With RPBE//rev-vdW-DF2, we obtain for the reaction Ru(C6H6)(chd)* → Ru(chd)* + C6H6* on Ru(0001) precovered with 10.1 H per nm² (1.59 nm² cell, chd: 1,3-cyclohexadiene) (remark: the search may have missed a lower arrangement of the layer; the path may rise further; only an estimate, as no saddle converged; the reactant is unbound in this method, so this means little) a forward barrier Ea,fwd, referenced to the adsorbed reactant of 1.03 eV.